DFT results

Crystal & Case & Method & Remark & E$_{seg}$ at the most stable site vs. the same site type in bulk RuAl (negative if bound) [eV] \\
\hline
Σ9 (221) symmetric tilt grain boundary about the [1-10] axis in CsCl-type RuAl with Cu in place of Ru & segregant areal density 1.25 nm^-2 & RPBE & not checked against measurements & -0.18 \\